Q: What does PBEsol give for a (110) slab of LT-TiPtGe (t$_{film}$ = 6.3 Å)?
A: The surface energy γ is 2.17 J m⁻².